Q: What does r2SCAN meta-GGA give for Ca2AlVO6 in C2/m?
A: The theoretical minimum direct band gap is 1.73 eV.

Q: What does r2SCAN meta-GGA give for Ti3VFe8 in R3m?
A: The modulus of elasticity in shear is 83.6 GPa, the Young's modulus (Y) is 210 GPa, the ν is 0.26, the mass density is 6.77 g/cc, the bulk modulus −V(∂P/∂V) is 143 GPa and the universal anisotropy index A^U is 0.54.

Q: What does r2SCAN+rVV10 give for Rb2BiNpSe4 in P2/m?
A: The electron density-of-states effective mass is 0.59 m_0, the Nc at 300 K is 1.1e+19 per cm³, the separation between the lowest conduction band and the next one of the same spin is 0.11 eV, the effective hole mass is 16 m_0, the hole DOS mass mdh is 19 m_0 and the effective density of states in the valence band at 300 K is 2.1e+21 per cm³.

Q: What does r2SCAN+rVV10 shifted to the HSE06 gap give for Ca3PbSe4 in Cmmm?
A: The direct absorption edge (α = 1 μm⁻¹) is 3.11 eV, the theoretical energy difference ΔE (absorption onset minus band gap) is 0.17 eV, the direct absorption edge (α = 10 μm⁻¹) is 3.68 eV, the α_direct at λ = 589 nm is 0.00 per μm and the theoretical maximum power conversion efficiency of a 0.5 μm thick solar cell from direct absorption is 3.6 %.